rocksalt HNi (element: H) was studied in PBEsol, harmonic, where its lowest zone-centre optic phonon wavenumber calculated with PBEsol (negative when imaginary) equals 603 1/cm, its highest Γ-point phonon frequency without LO-TO splitting (PBEsol) equals 603 1/cm, its minimum phonon wavenumber over wave vectors that double the unit cell (DFT-PBEsol, negative when imaginary) equals 148 1/cm, its PBEsol frequency of the most unstable phonon mode (negative, or 0 if no mode is unstable) equals 0 1/cm, its highest phonon frequency calculated with PBEsol equals 969 1/cm and its ⟨ω$_{ph}$⟩ from PBEsol equals 464 1/cm. Within PBEsol, harmonic, NaCl-type CdSe (at: X) is found to have a lowest zone-centre optic phonon wavenumber calculated with PBEsol (negative when imaginary) of 100 1/cm, a highest Γ-point phonon frequency without LO-TO splitting (PBEsol) of 100 1/cm, a minimum phonon wavenumber over wave vectors that double the unit cell (DFT-PBEsol, negative when imaginary) of -38 1/cm, a PBEsol frequency of the most unstable phonon mode (negative, or 0 if no mode is unstable) of -38 1/cm, a highest phonon frequency calculated with PBEsol of 161 1/cm and a PBEsol minimum X-point phonon frequency (imaginary modes listed as negative) of 40 1/cm. Experimentally, CdSe (wurtzite, P63mc) has a zone-centre TO phonon of 172 cm⁻¹ (E1 (E perpendicular to c)). Within PBEsol, harmonic, tetragonal Ba$_2$Cl$_6$Sr in I4/mmm is found to have a lowest zone-centre optic phonon wavenumber calculated with PBEsol (negative when imaginary) of 49 1/cm, a highest Γ-point phonon frequency without LO-TO splitting (PBEsol) of 206 1/cm, a minimum phonon wavenumber over wave vectors that double the unit cell (DFT-PBEsol, negative when imaginary) of 24 1/cm, a PBEsol frequency of the most unstable phonon mode (negative, or 0 if no mode is unstable) of 0 1/cm, a highest phonon frequency calculated with PBEsol of 212 1/cm and a ⟨ω$_{ph}$⟩ from PBEsol of 125 1/cm. rutile (O$_2$Ti) was studied in PBEsol, harmonic, where its lowest zone-centre optic phonon wavenumber calculated with PBEsol (negative when imaginary) equals 62 1/cm, its highest Γ-point phonon frequency without LO-TO splitting (PBEsol) equals 795 1/cm, its minimum phonon wavenumber over wave vectors that double the unit cell (DFT-PBEsol, negative when imaginary) equals 52 1/cm, its PBEsol frequency of the most unstable phonon mode (negative, or 0 if no mode is unstable) equals -19 1/cm and its highest phonon frequency calculated with PBEsol equals 795 1/cm. Measurements on O2Ti (P42/mnm) find a highest zone-centre phonon of 826 cm⁻¹ (rutile, B2g, highest Raman-active mode). Within PBEsol, harmonic, tetragonal N$_3$Ta$_2$ in P-4m2 (element: N, at: M) is found to have a lowest zone-centre optic phonon wavenumber calculated with PBEsol (negative when imaginary) of 129 1/cm, a highest Γ-point phonon frequency without LO-TO splitting (PBEsol) of 786 1/cm, a minimum phonon wavenumber over wave vectors that double the unit cell (DFT-PBEsol, negative when imaginary) of 80 1/cm, a PBEsol frequency of the most unstable phonon mode (negative, or 0 if no mode is unstable) of 0 1/cm, a highest phonon frequency calculated with PBEsol of 809 1/cm and a ⟨ω$_{ph}$⟩ from PBEsol of 418 1/cm. TiNb3 in Cmcm was studied in PBEsol, harmonic, where its lowest zone-centre optic phonon wavenumber calculated with PBEsol (negative when imaginary) equals 110 1/cm, its highest Γ-point phonon frequency without LO-TO splitting (PBEsol) equals 234 1/cm, its minimum phonon wavenumber over wave vectors that double the unit cell (DFT-PBEsol, negative when imaginary) equals 56 1/cm, its PBEsol frequency of the most unstable phonon mode (negative, or 0 if no mode is unstable) equals 0 1/cm, its highest phonon frequency calculated with PBEsol equals 234 1/cm and its ⟨ω$_{ph}$⟩ from PBEsol equals 149 1/cm. tetragonal Ac$_2$BaO$_5$Pt in P4/mbm (element: Ba) was studied in PBEsol, harmonic, where its lowest zone-centre optic phonon wavenumber calculated with PBEsol (negative when imaginary) equals 53 1/cm, its highest Γ-point phonon frequency without LO-TO splitting (PBEsol) equals 673 1/cm, its minimum phonon wavenumber over wave vectors that double the unit cell (DFT-PBEsol, negative when imaginary) equals 19 1/cm, its PBEsol frequency of the most unstable phonon mode (negative, or 0 if no mode is unstable) equals 0 1/cm, its highest phonon frequency calculated with PBEsol equals 675 1/cm and its ⟨ω$_{ph}$⟩ from PBEsol equals 243 1/cm. YTh3 in R-3m (element: Y) was studied in PBEsol, harmonic, where its lowest zone-centre optic phonon wavenumber calculated with PBEsol (negative when imaginary) equals 37 1/cm, its highest Γ-point phonon frequency without LO-TO splitting (PBEsol) equals 123 1/cm, its minimum phonon wavenumber over wave vectors that double the unit cell (DFT-PBEsol, negative when imaginary) equals 21 1/cm, its PBEsol frequency of the most unstable phonon mode (negative, or 0 if no mode is unstable) equals 0 1/cm, its highest phonon frequency calculated with PBEsol equals 138 1/cm and its ⟨ω$_{ph}$⟩ from PBEsol equals 83 1/cm. A-site-ordered BaMn$_2$O$_6$Sm in P4/mmm was studied in PBEsol, harmonic, where its lowest zone-centre optic phonon wavenumber calculated with PBEsol (negative when imaginary) equals -21 1/cm, its highest Γ-point phonon frequency without LO-TO splitting (PBEsol) equals 631 1/cm, its minimum phonon wavenumber over wave vectors that double the unit cell (DFT-PBEsol, negative when imaginary) equals -140 1/cm, its PBEsol frequency of the most unstable phonon mode (negative, or 0 if no mode is unstable) equals -140 1/cm and its highest phonon frequency calculated with PBEsol equals 663 1/cm. orthorhombic NbSnTa in Cmcm (element: Sn) was studied in PBEsol, harmonic, where its lowest zone-centre optic phonon wavenumber calculated with PBEsol (negative when imaginary) equals 88 1/cm, its highest Γ-point phonon frequency without LO-TO splitting (PBEsol) equals 216 1/cm, its minimum phonon wavenumber over wave vectors that double the unit cell (DFT-PBEsol, negative when imaginary) equals 63 1/cm, its PBEsol frequency of the most unstable phonon mode (negative, or 0 if no mode is unstable) equals 0 1/cm, its highest phonon frequency calculated with PBEsol equals 222 1/cm and its ⟨ω$_{ph}$⟩ from PBEsol equals 151 1/cm. rhombohedral N$_2$ThZn in R-3m was studied in PBEsol, harmonic, where its lowest zone-centre optic phonon wavenumber calculated with PBEsol (negative when imaginary) equals 104 1/cm, its highest Γ-point phonon frequency without LO-TO splitting (PBEsol) equals 732 1/cm, its minimum phonon wavenumber over wave vectors that double the unit cell (DFT-PBEsol, negative when imaginary) equals 26 1/cm, its PBEsol frequency of the most unstable phonon mode (negative, or 0 if no mode is unstable) equals 0 1/cm, its highest phonon frequency calculated with PBEsol equals 813 1/cm and its ⟨ω$_{ph}$⟩ from PBEsol equals 297 1/cm. Within PBEsol, harmonic, tetragonal Ba$_2$LuS$_2$Sb in I4/mmm is found to have a lowest zone-centre optic phonon wavenumber calculated with PBEsol (negative when imaginary) of 50 1/cm, a highest Γ-point phonon frequency without LO-TO splitting (PBEsol) of 186 1/cm, a minimum phonon wavenumber over wave vectors that double the unit cell (DFT-PBEsol, negative when imaginary) of 25 1/cm, a PBEsol frequency of the most unstable phonon mode (negative, or 0 if no mode is unstable) of 0 1/cm, a highest phonon frequency calculated with PBEsol of 230 1/cm and a ⟨ω$_{ph}$⟩ from PBEsol of 121 1/cm.